crystal	system	functional	result
CHCHCHC adsorbed on Al/Cu-terminated θ-CuAl2(101)	-	rev-vdW-DF2	net Bader charge on the adsorbate -2.56 e; work function change on adsorption (one adsorbate per 1.41 nm²) -0.19 eV; highest harmonic wavenumber of the adsorbate 3051 cm-1
atomic H adsorbed on Si-terminated CoSi2(111) precovered with 0.7 iPr-dad per nm²	1.49 nm² cell, iPr-dad: 1,4-diisopropyl-1,4-diazabutadiene	rev-vdW-DF2	net Bader charge on the adsorbate -0.39 e; work function change on adsorption -0.04 eV; highest harmonic wavenumber of the adsorbate 1516 cm-1